First-principles data

DFT-PBEsol gives the (001) surface plane of hafnium copper silicide (Hf2CuSi4) (space group #63) (9.1 Å thick) a γ_surf of 2.1 J/m^2.